| compound | space group | method | mass of Th per volume by the RPA [g/cm³] |
|---|---|---|---|
| Th2MnN3 | Immm, orthorhombic | derived from the RPA on the volume (on r2SCAN's orbitals) | 8.99 |
| Pd15Th4Ca | P4/mmm, tetragonal | derived from the RPA on the volume (on r2SCAN's orbitals) | 4.27 |
| Pt5Th3 | P-62m, hexagonal | derived from the RPA on the volume (on r2SCAN's orbitals) | 6.60 |